First-principles data

calcium monoaluminate (space group P21/m)
functional: r²SCAN
upper limit of the phonon spectrum: 843 cm⁻¹
zone-center wavenumber ν_LO of the highest longitudinal mode: 843 cm⁻¹
average phonon frequency: 445 cm⁻¹
Θ_D from the first moment of the phonon DOS: 853 K
maximum phonon gap: 0 cm⁻¹
vibrational energy at 0 K: 82.7 meV atom⁻¹

CsNaTe (space group P4/nmm)
functional: r²SCAN+rVV10
one-dimensional rms displacement of Cs atoms at 0 K: 0.052 Å
one-dimensional rms displacement of Na atoms at 0 K: 0.074 Å
one-dimensional rms displacement of Te atoms at 0 K: 0.046 Å

silver gallium ditelluride (space group P-4m2), at a temperature of 300 K
functional: r²SCAN+rVV10
phonon thermal conductivity (κ_ph): 2.2 W/mK
lattice thermal conductivity without isotope scattering: 2.2 W/mK
lattice thermal conductivity of a polycrystal with 100 nm grains: 1.6 W/mK
lattice contribution to the thermal diffusivity: 1.7 mm²/s
volumetric specific heat at constant volume: 1.33 MJ/(m³ K)
heat-capacity-weighted anharmonic phonon linewidth as a percentage of frequency: 3.7
lab value: AgGaTe2 (chalcopyrite, I-42d): thermal conductivity 1 W/(m K) (300 K)

TeOF2 (space group P21), electrons
functional: HSE06+SOC
maximum power factor per unit relaxation time (PF/τ) at 300 K: 5.7 ×10¹⁰ W/(m K² s)
maximum power factor per unit relaxation time (PF/τ) at 600 K: 12 ×10¹⁰ W/(m K² s)
maximum power factor per unit relaxation time (PF/τ) at 900 K: 17 ×10¹⁰ W/(m K² s)

HgTe2Zn (space group I-42d), at a temperature of 300 K
functional: r²SCAN+rVV10
heat-carrier mean free path (median): 39 nm
median v_g (heat carriers): 1.6 km/s
median lifetime of the phonons responsible for heat conduction: 29 ps

Ag4HfTe4 (space group I-42m), at a temperature of 300 K
functional: r²SCAN+rVV10
frequency below which phonons contribute 50% of κ_L in 100 nm grains: 20 cm⁻¹
frequency below which phonons contribute 90% of κ_L in 100 nm grains: 49 cm⁻¹

AlSiP (space group R3m)
functional: r²SCAN
first moment of the normalized aluminum partial phonon density of states: 308 cm⁻¹
first moment of the normalized silicon partial phonon density of states: 331 cm⁻¹
first moment of the normalized phosphorus partial phonon density of states: 307 cm⁻¹

tetragonal bismuth(III) oxybromide, at a temperature of 300 K
functional: r²SCAN+rVV10
κ_L along a: 4.9 W/mK
lattice thermal conductivity along [010]: 4.9 W/mK
κ_lat (c axis): 0.96 W/mK

Y2AgAuO4 (space group P-6m2), at 300 K
functional: r²SCAN
frequency below which phonons contribute 50% of κ_L in 100 nm grains: 84 cm⁻¹
frequency below which phonons contribute 90% of κ_L in 100 nm grains: 224 cm⁻¹

indium monochloride (space group Cmcm), conduction-band electrons
functional: r²SCAN+SOC
S (600 K, doping 1e+18 cm⁻³): -566 μV K⁻¹
S (600 K, doping 1e+19 cm⁻³): -369 μV K⁻¹
S (600 K, doping 1e+20 cm⁻³): -185 μV K⁻¹
S (600 K, doping 1e+21 cm⁻³): -60 μV K⁻¹

Ba3ZnNb2O9 (space group P-3m1), electrons
functional: r²SCAN+SOC
S (300 K, doping 1e+18 cm⁻³): -533 μV K⁻¹
S (300 K, doping 1e+19 cm⁻³): -340 μV K⁻¹
S (300 K, doping 1e+20 cm⁻³): -185 μV K⁻¹
S (300 K, doping 1e+21 cm⁻³): -111 μV K⁻¹

Bi2O2Sr5 (space group P4/mmm), valence-band holes
functional: r²SCAN+SOC
remark: The undoped crystal's own electrons and holes change the coefficient by 10 μV/K or more up to 10¹⁸ per cm³ at 600 K and up to 10¹⁹ at 900 K, and the second set's often at heavier doping and lower temperature too. Those values hang on the gap, and on giving electrons and holes the same relaxation time. r2SCAN usually makes a gap too narrow. HSE06 gives these bands a gap of 0.63 eV
S (900 K, doping 1e+18 cm⁻³): 137 μV K⁻¹
S (900 K, doping 1e+19 cm⁻³): 296 μV K⁻¹
S (900 K, doping 1e+20 cm⁻³): 156 μV K⁻¹